Simulation summary

Formula, Symmetry, Functional, Result
MoO2Br2, Cc, r2SCAN+rVV10 shifted to the HSE06 gap, refractive index n along [010] at λ = 589 nm 2.49; refractive index n in the crystallographic c direction at λ = 589 nm 2.65; index of refraction for 589 nm light polarized perpendicular to the bc-plane 3.84
K2Be2O3, "P2_1/c, no. 14", r2SCAN shifted to the HSE06 gap, "RI (λ = 589 nm, ⊥ ab plane) 1.62; refractive index n along [010] at λ = 589 nm 1.63; refractive index for 589 nm light polarised parallel to the a-axis 1.64"
C10H13N3O7, "P2_1, no. 4", r2SCAN+rVV10 shifted to the HSE06 gap, "refractive index n along [010] at λ = 589 nm 1.58; index of refraction at 32° to the a-axis for a wavelength of 589 nm 1.65; refractive index (589 nm, 25° from c) 1.85"
Rb3LiTi7O16, P1, r2SCAN shifted to the HSE06 gap, "RI (λ = 589 nm, ⊥ ab plane) 1.96; index of refraction at 57° to the a-axis for a wavelength of 589 nm 2.04; real part of the refractive index at 589 nm with the electric field 32° off the b axis 2.16"